Computed values

When a Mn-for-Ga substitution (Mn_Ga) in InGaZnO4 (P2/m) (with its cations ordered, net spin 2 μB at charge +2 and 3 μB at charge +1) is calculated with DD-r2SCAN (remark: such values missed their lab check), the vertical emission energy for radiative electron capture at charge state +2 is 2.28 eV and the vertical absorption energy for exciting a valence band electron to the defect at charge +2 is 1.80 eV.
We ran r²SCAN on a Sr-for-Hf substitution (Sr_Hf) in monoclinic HfO2 (P2_1/c) (net spin 0 μB at charge 0 and 1 μB at charge -1, in a metastable form at charge 0) (remark: one charge is never the lowest (negative U); such energies were too low in their lab check) and found that its vertical emission energy for radiative electron capture at charge state 0 is 0.47 eV.
We ran HISS on an Os-for-Al substitution (Os_Al) in alpha-Al2O3 (R-3c) (net spin 1 μB at charge 0 and 0 μB at charge -1) (remark: such values missed their lab check) and found that its vertical emission energy for radiative electron capture at charge state 0 is 2.68 eV, its vertical excitation energy from the defect level to the CBM, initial charge state -1 is 5.01 eV, its vertical transition energy for radiative hole capture, initial charge state -1 is 4.44 eV and its vertical absorption energy for exciting a valence band electron to the defect at charge 0 is 6.77 eV.
We ran DD-r2SCAN on S on O's site in monoclinic ZrO2 (P21/c) (on the O site with 3 Zr neighbours at a mean 2.09 Å, net spin 0 μB at charge +2 and 1 μB at charge +1) (remark: it has rearranged away from the named sites; a lower electronic state was found; one charge is never the lowest (negative U); the host also self-traps holes; such values missed their lab check) and found that its vertical transition energy for radiative hole capture, initial charge state +1 is 0.50 eV and its vertical absorption energy for exciting a valence band electron to the defect at charge +2 is 5.11 eV.
When O in an interstitial position (O_i) in beta-Si3N4 (P6_3/m) (net spin 1 μB at charge -1 and 0 μB at charge -2) is calculated with HSE06 (remark: one charge is never the lowest (negative U); such energies were too low in their lab check), the vertical emission energy for radiative electron capture at charge state -1 is 1.25 eV, the vertical excitation energy from the defect level to the CBM, initial charge state -2 is 4.67 eV, the vertical transition energy for radiative hole capture, initial charge state -2 is 1.10 eV and the vertical absorption energy for exciting a valence band electron to the defect at charge -1 is 4.51 eV.
We ran HISS on Pt on Si's site next to interstitial Na in diamond cubic Si (Fd-3m) (net spin 0 μB at charge +1 and 1 μB at charge 0) (remark: the spin is unsure; such values missed their lab check) and found that its vertical emission energy for radiative electron capture at charge state +1 is 0.60 eV, its vertical excitation energy from the defect level to the CBM, initial charge state 0 is 0.95 eV, its vertical transition energy for radiative hole capture, initial charge state 0 is 0.47 eV and its vertical absorption energy for exciting a valence band electron to the defect at charge +1 is 0.82 eV.
When a carbon divacancy (V_C–V_C) in 4H-SiC (P6_3mc) (on the quasi-cubic site of C and the quasi-cubic site of C, net spin 1 μB at charge +1 and 0 μB at charge 0) is calculated with DD-r2SCAN (remark: such values missed their lab check), the vertical emission energy for radiative electron capture at charge state +1 is 1.11 eV, the vertical excitation energy from the defect level to the CBM, initial charge state 0 is 2.16 eV, the vertical transition energy for radiative hole capture, initial charge state 0 is 1.34 eV and the vertical absorption energy for exciting a valence band electron to the defect at charge +1 is 2.39 eV.
When a Hg-for-Al substitution (Hg_Al) in 2H-AlN (net spin 1 μB at charge 0 and 0 μB at charge -1) is calculated with DD-r2SCAN (remark: such values missed their lab check), the vertical emission energy for radiative electron capture at charge state 0 is 4.28 eV, the vertical excitation energy from the defect level to the CBM, initial charge state -1 is 5.55 eV, the vertical transition energy for radiative hole capture, initial charge state -1 is 1.10 eV and the vertical absorption energy for exciting a valence band electron to the defect at charge 0 is 2.37 eV.
We ran DD-r2SCAN on a substitutional Al impurity (Al_C) in C (Fd-3m) (net spin 1 μB at charge 0 and 0 μB at charge -1) (remark: such values missed their lab check) and found that its vertical emission energy for radiative electron capture at charge state 0 is 4.31 eV, its vertical excitation energy from the defect level to the CBM, initial charge state -1 is 4.79 eV, its vertical transition energy for radiative hole capture, initial charge state -1 is 0.80 eV and its vertical absorption energy for exciting a valence band electron to the defect at charge 0 is 1.27 eV.
When a substitutional Pt impurity (Pt_Ge) in Ge-I (net spin 1 μB at charge +1 and 0 μB at charge 0) is calculated with HISS (remark: the spin is unsure; such values missed their lab check), the vertical emission energy for radiative electron capture at charge state +1 is 0.82 eV, the vertical excitation energy from the defect level to the CBM, initial charge state 0 is 1.05 eV and the vertical absorption energy for exciting a valence band electron to the defect at charge +1 is 0.25 eV.
We ran DD-r2SCAN on Ge on N's site in wurtzite GaN (P63mc) (net spin 2 μB at charge +1 and 1 μB at charge 0) (remark: such values missed their lab check) and found that its vertical emission energy for radiative electron capture at charge state +1 is 1.59 eV, its vertical excitation energy from the defect level to the CBM, initial charge state 0 is 2.69 eV, its vertical transition energy for radiative hole capture, initial charge state 0 is 1.00 eV and its vertical absorption energy for exciting a valence band electron to the defect at charge +1 is 2.10 eV.
We ran r²SCAN on B on Si's site in α-quartz SiO2 (P3221) (net spin 2 μB at charge +1 and 1 μB at charge 0, in a metastable form at charge 0) (remark: the same atoms are lower as another defect; one charge would lose its carrier to a band; such energies were too low in their lab check) and found that its vertical emission energy for radiative electron capture at charge state +1 is 6.09 eV and its vertical absorption energy for exciting a valence band electron to the defect at charge +1 is 0.52 eV.
We ran HSE06 on Pt on Ga's site in zinc-blende GaAs (F-43m) (net spin 1 μB at charge 0 and 0 μB at charge -1) (remark: the spin is unsure; a lower electronic state was found; such energies were too low in their lab check) and found that its vertical emission energy for radiative electron capture at charge state 0 is 0.50 eV, its vertical excitation energy from the defect level to the CBM, initial charge state -1 is 0.84 eV, its vertical transition energy for radiative hole capture, initial charge state -1 is 0.51 eV and its vertical absorption energy for exciting a valence band electron to the defect at charge 0 is 0.85 eV.
When S on O's site in MgO (Fm-3m) (net spin 1 μB at charge +1 and 0 μB at charge 0) is calculated with DD-r2SCAN (remark: such values missed their lab check), the vertical emission energy for radiative electron capture at charge state +1 is 5.99 eV, the vertical excitation energy from the defect level to the CBM, initial charge state 0 is 8.16 eV, the vertical transition energy for radiative hole capture, initial charge state 0 is 0.47 eV and the vertical absorption energy for exciting a valence band electron to the defect at charge +1 is 2.63 eV.
We ran DD-r2SCAN on Ni on Ga's site in β-Ga2O3 (C2/m) (on the Ga site with 6 O neighbours at a mean 2.00 Å, net spin 1 μB at charge 0 and 2 μB at charge -1) (remark: such values missed their lab check) and found that its vertical emission energy for radiative electron capture at charge state 0 is 2.26 eV and its vertical excitation energy from the defect level to the CBM, initial charge state -1 is 4.61 eV.
When W on Ga's site in zinc-blende GaP (F-43m) (net spin 2 μB at charge +1 and 1 μB at charge 0) is calculated with DD-r2SCAN (remark: such values missed their lab check), the vertical emission energy for radiative electron capture at charge state +1 is 1.15 eV, the vertical excitation energy from the defect level to the CBM, initial charge state 0 is 1.32 eV, the vertical transition energy for radiative hole capture, initial charge state 0 is 1.03 eV and the vertical absorption energy for exciting a valence band electron to the defect at charge +1 is 1.21 eV.